Calculations on Cs2ThAs2O8 (I4_1/amd, #141) with r²SCAN yield a ΔE(VB1–VB2) of 0.00 eV.
With r²SCAN, we obtain for ZrY3O (Pm-3m, #221) a small-sphere absorption in water over the 400–700 nm range of 21 μm²/μm³ and a small-sphere absorption in water over the 700–1350 nm range of 6.1 μm²/μm³.